When Ba2YCrO6 in No. 225 is calculated with r2SCAN+U, the net magnetic moment is 0.10 μB per atom. We ran r2SCAN+U on Co4Mn11O24 in No. 31 (remark: the magnetic order is undecided) and found that its net magnetic moment is 0.64 μB per atom. When NaPO3 in P21/c is calculated with DFT-r2SCAN, the net magnetic moment is 0.00 μB per atom. We ran DFT-PBE on Mg2Ir6B in Fm-3m and found that its net magnetic moment is 0.00 μB per atom. When Ba2OsH6 in No. 225 is calculated with r2SCAN+rVV10, the net magnetic moment is 0.00 μB per atom. When Sc6NpO12 in No. 148 is calculated with DFT-r2SCAN (remark: the magnetic order is undecided), the net magnetic moment is 0.05 μB per atom. We ran r2SCAN+U on Co2SbO6 in No. 162 and found that its net magnetic moment is 0.00 μB per atom. We ran DFT-PBE on Zr3Ta2Si3 in No. 193 and found that its net magnetic moment is 0.00 μB per atom. We ran DFT-r2SCAN on CoPd2Te2 in No. 72 (remark: the magnetic order is undecided) and found that its net magnetic moment is 0.00 μB per atom. We ran r2SCAN+rVV10 on K2Ti6O13 in C2/m and found that its net magnetic moment is 0.00 μB per atom. When NaMnVO4 in No. 2 is calculated with r2SCAN+U, the net magnetic moment is 0.00 μB per atom. When KFe3VO7 in No. 143 is calculated with DFT-r2SCAN, the net magnetic moment is 0.33 μB per atom. We ran DFT-r2SCAN on CuCo3GaSe5 in No. 21 and found that its net magnetic moment is 0.00 μB per atom. We ran DFT-HSE06 on beta-Fe2O(PO4) and found that its net magnetic moment is 0.03 μB per atom. We ran DFT-r2SCAN on rock-salt lanthanum monoxide in No. 225 and found that its net magnetic moment is 0.00 μB per atom. We ran r2SCAN+rVV10 on Li2GeTeO6 in No. 146 and found that its net magnetic moment is 0.00 μB per atom.